Computed values

Within HSE06, interstitial C near the interface of amorphous Al2O3 on amorphous InGaZn4O7 (0.1 Å into the amorphous Al2O3 from interface 2, bonded to 2 O + 1 Zn at charge +3, bonded to 1 Ga + 1 O + 1 Zn at charge 0) (remark: one site in one model; shallow levels aren't counted; includes a wider rearrangement of the stack; a charge that is stable in HSE06 wasn't tried in r2SCAN; the defect moves or rebonds away from this site) is found to have a stable charge state at the VBM of amorphous InGaZn4O7 of 3 e and a stable charge q with the Fermi energy at the amorphous InGaZn4O7 conduction-band edge of 2 e.

O diffusion along the coincidence interface of Cu(111) with Al-terminated α-Al2O3(0001) (matched at 13:4 surface cells, rotated by 13.9°, Al2O3 strained by -4.2% and -4.2%) was studied in r²SCAN (remark: this method missed its lab check; an idealized interface; the cell's two interfaces act on each other across the thin layer), where its relative stability of substitutional O (energy above the lowest-energy O state there) equals 0.61 eV and its energy of the O interstitial relative to the lowest-energy O configuration there equals 0.00 eV.

Within PBEsol ΔSCF on r2SCAN+rVV10 geometries, a surface Co atom (bonded to 9 Co, and to 2 Si of the adsorbate; 0.1 Å above the adsorbate-free surface's top heavy atom) beside intact adsorbed Si2H6 on bare Co(0001) (coverage 1.19 per nm²) (remark: its lab check passed, but had no case like this; partly dissociated, with a bond stretched by over 18%; its calibration, in a metal, may not carry over; at best metastable, as a reacted form is lower; about the mean of a spin-split line) is found to have an E_B(Co 2p3/2) (E_F = 0, calibrated to one experimental line) of 778.37 eV.

The etch step (*N)2Si(OH)2 + H2O(g) + H2O(g) → (*N)Si(OH)3 + *NH + H2O(g) (H2O breaking the Si-N back bond, with a second H2O as the proton's relay; once the site has reacted with 1 H2O) on amorphous Si3N4 with NH2 and NH surface densities of 4.3 and 4.3 nm⁻² (at the Si that starts bonded to O at 1.63, O at 1.66, N at 1.75 and N at 1.79 Å, whose 1.75 Å bond breaks, 1.16 nm² cell) was studied in r2SCAN+rVV10 (remark: one patch of a glass that a learned potential made; one site of one small amorphous model; the surface is metastable, as it has a lower form), where its vacuum-referenced highest occupied eigenvalue of the slab prior to the step equals -4.94 eV and its energy of the lowest unoccupied state of the initial slab, referenced to vacuum equals -1.01 eV.

perovskite BaZrO3 with 2 substitutional Y_Zr and 1 V_O in 8 formula units (lowest arrangement found, stress-free, space group Pmm2, pseudocubic axes a ≤ b ≤ c) was studied in PBEsol (remark: the same calculation in PBEsol on the r2SCAN+rVV10 structure missed its lab check), where its optical dielectric constant ε_opt (E ∥ a) equals 4.78, its ε_∞ (E ∥ b) equals 4.71 and its ε_∞ (E ∥ c) equals 4.79.

Within HSE06, Al on Si's site with added H near the interface of nitrided SiO2 on the polar faces of 4H-SiC (0.5 Å into the 4H-SiC from interface 1, the Si face, (0001), of 4H-SiC against nitrided SiO2) (remark: one site in one model; its depth differs with its charge; not checked against measurements) is found to have an energy of the passivation reaction with atoms taken from or returned to H2 molecules, for a Fermi level in the middle of the 4H-SiC band gap (negative when exothermic) of -0.83 eV.

Within HSE06, Al incorporated on the Si sublattice next to antisite N on the O sublattice (AlSi–NO) in sinoite (disilicon dinitride oxide) (charge 0, spin 1, about C1 symmetry, nucleus: N with 3 Si at 1.70 to 1.73 Å, 2.71 Å from the atom with the most spin) is found to have an isotropic hyperfine parameter A_iso of ¹⁴N of 3.35 MHz, a ¹⁴N anisotropic hyperfine constant b (A∥ = a + 2b) of 1.62 MHz, an e²Qq/h (¹⁴N) of -1.93 MHz, a nuclear quadrupole coupling asymmetry η of 0.08, a ∫(ρ↑ − ρ↓) dV over the atom's Voronoi cell of 0.055 electrons and a s-orbital spin population in the atom's PAW sphere of 0.003 electrons.

Within DD-PBE0 on HSE06 geometries, Ni on Al's site in wurtzite AlN (P63mc) (charge -1, spin 1, about Cs symmetry, nucleus: N with 3 Al at 1.83 to 1.86 Å and 1 Ni at 2.01 Å, 2.01 Å from the atom with the most spin, mean of 2 alike) is found to have an isotropic hyperfine parameter A_iso of ¹⁴N of 5.28 MHz, a ¹⁴N anisotropic hyperfine constant b (A∥ = a + 2b) of 1.62 MHz, an e²Qq/h (¹⁴N) of 0.51 MHz and a ∫(ρ↑ − ρ↓) dV over the atom's Voronoi cell of 0.059 electrons.

Within ωB97M-V//r2SCAN+rVV10, the ligand transfer F* + TiCl4 → Cl* + TiFCl3, which hands Cl to a top Al atom (originally bonded to 2 O and 2 F) on surface-fluorinated α-Al2O3(0001), 10.2 F nm⁻² (1.37 nm² cell) (remark: not checked against measurements; the starting site has a lower form) is found to have an energy of the most stable bound configuration located relative to reactants at infinite separation of -1.14 eV and an E(separated products) − E(most strongly bound state found) of 1.07 eV.

the dissociation of adsorbed SiH4 into adsorbed SiH3 and H on Br-covered, Si-terminated tetragonal MoSi2(112) (6.5 Br nm⁻²) (1.24 nm² cell) was studied in rev-vdW-DF2 (remark: this method missed its lab check on clean surfaces' barriers; the surface itself rearranges; the layer rearranges into a higher form than its reference, and a lower one may exist; the layer has a lower arrangement that the search missed), where its activation energy of the reverse reaction from the separately adsorbed products equals 0.58 eV.

niobium trialuminide (I4/mmm, No. 139) (D022 structure, in shear on (001) along [110], other stresses relaxed) was studied in r²SCAN, where its elastic strain energy per atom at a shear strain of 1.4% equals 1.1 meV/atom, its elastic strain energy per atom at a shear strain of 3.5% equals 7.0 meV/atom, its elastic strain energy per atom at a shear strain of 7% equals 27.6 meV/atom, its elastic strain energy per atom at a shear strain of 10.5% equals 61.0 meV/atom, its elastic strain energy per atom at a shear strain of 14% equals 106.0 meV/atom and its elastic strain energy per atom at a shear strain of 17.5% equals 160.5 meV/atom.

A surface W atom (bonded to 10 W, and to F and C of the adsorbate; 0.1 Å above the adsorbate-free surface's top heavy atom) beside reacted CF2 (split into CF (on W) and F (on W)) on pristine W(110) (coverage 0.88 per nm²) was studied in r2SCAN on r2SCAN+rVV10 geometries (remark: other products may be lower), where its ground-state QTAIM charge of W equals 0.35 e and its final-state partial charge on W from Bader analysis, including the charge of the core hole equals -0.18 e.

Within rev-vdW-DF2, the reaction CH2* → CH* + H* on Al-terminated D023-ZrAl3(110) (remark: this method missed its lab check) is found to have a forward activation barrier from the adsorbed reactant of 1.18 eV.

gaseous Ti(NMe2)3(SMe) (name: tris(dimethylamido)(methanethiolato)titanium) was studied in G0W0@ωB97X-D3(BJ)//ωB97X-D3(BJ) (remark: not checked against measurements), where its binding energy of the occupied level numbered 7 from the HOMO, degenerate sets counted once equals 11.2 eV, its binding energy of the occupied level numbered 8 from the HOMO, degenerate sets counted once equals 11.8 eV, its binding energy of the occupied level numbered 9 from the HOMO, degenerate sets counted once equals 13.0 eV, its binding energy of the occupied level numbered 10 from the HOMO, degenerate sets counted once equals 13.8 eV, its binding energy of the occupied level numbered 11 from the HOMO, degenerate sets counted once equals 14.3 eV and its binding energy of the occupied level numbered 12 from the HOMO, degenerate sets counted once equals 15.0 eV.

A Zn atom (bonded to 4 O; 2.94 Å from the defect) at interstitial H (charge -1; as a hydroxyl; nearest metals Zn at 2.4 Å, Ga at 2.4 Å, Zn at 2.5 Å, Zn at 2.7 Å and Zn at 2.7 Å) in amorphous Ga-Zn oxide (Ga:Zn = 1:5) was studied in r²SCAN (remark: not checked against measurements; a learned potential made the glass; metals trap two of the electrons, and in HSE06 such forms are almost never as stable as charge +1; includes a lasting rearrangement of the glass; without the cell's charged background, about 0.2 eV higher per unit of positive charge; with the core hole its sign may differ), where its initial-state ΔBE(Zn 1s) vs. the Zn mean in the defect-free film equals 0.36 eV and its initial-state zinc 1s core-electron binding energy minus that of the same atom without the defect equals 0.08 eV.

An O atom (bonded to 2 Ga and 1 Zn; 2.76 Å from the defect) at an O vacancy holding one H (charge -1; as H on metal; the missing O was bonded to 1 Ga and 2 Zn; nearest metals Zn at 1.6 Å, Ga at 1.7 Å, Zn at 2.1 Å, Zn at 3.2 Å and Ga at 3.3 Å) in amorphous In-Ga-Zn oxide (In:Ga:Zn = 1:1:2) was studied in HSE06 on r2SCAN geometries (remark: such values missed their lab check; a learned potential made the glass; it may ionize in a larger cell; metals trap two of the electrons, and in HSE06 such forms are almost never as stable as charge +1), where its NQCC C_Q for ¹⁷O equals 4.38 MHz.